Calculated properties

formula & system & method & Si-Si bond length of the newly formed bond in the product [angstrom] & length of the newly formed H-Si bond in the product [angstrom] \\
\hline
H/Si(110) surface, H-covered everywhere but the reaction site & reaction SiH3CH3(g) → SiH2CH3* + H* (dissociative adsorption) at two bonded surface atoms (bare Si and bare Si), 1.25 nm² supercell & r2SCAN+rVV10 & 2.36 & 1.50 \\